| Crystal | Theory | Remark | Result |
|---|---|---|---|
| amorphous Ta56Mg26Hf11Zr7 oxide | r²SCAN+rVV10 | a learned potential made the glass | ρ 7.115 g/cm^3; modulus of elasticity in tension 107.281 GPa; cation coordination number (mean) 5.658; mean bond length 2.016 Å; energy of formation -3.152 eV per atom |
| amorphous Ti48Ni37Zr15 | r2SCAN | a learned potential made the glass | ρ 6.300 g/cm^3; mean coordination number (MCN) 12.407; mean bond length 2.807 Å; energy of formation -0.208 eV per atom |